First-principles data

At the LDA (VWN) level, AsLaZr (P4/nmm, #129) shows a near-Fermi-level density of states (DOS, window half-width ≈ 0.2 eV) of 0.878 states/eV per atom.

At the BEEF-vdW level, C2TiW (Pmm2, #25) shows a near-Fermi-level density of states (DOS, window half-width ≈ 0.4 eV) of 0.765 states/eV per atom.

According to PET-OMat-S (machine-learned potential), the Hf(Ca) defect in Ag16Ca6N (Im-3m, #229) (1 of 12 replaced) has a substitutional energy of 1.08 eV.

At the r2SCAN+D3(BJ) level, a nanosheet of Mo3S10Ti2 (Cm, #8) (1-layer) shows an EA of 6.21 eV.